Calculated properties

formula	case	theory	remark	reacting H-N distance at the transition state [Å]	reacting Hf-O distance at the transition state [Å]	reacting O-H distance at the transition state [Å]	reacting Hf-N distance at the transition state [Å]
a-HfO₂ (6.7 OH/nm²)	reaction O-H* + Hf(NMe2)4 → O-Hf(NMe2)3* + HNMe2 (Hf(NMe2)4 = tetrakis(dimethylamido)hafnium) at a full inhibitor layer of butanethiol (bound by BuSH + OH* → C4H9S* + H2O; 3.3 per nm²), less one molecule per cell,, 1.19 nm² cell	r2SCAN+rVV10	an unconfirmed saddle; one patch of a glass that a learned potential made	1.50	2.27	1.09	2.18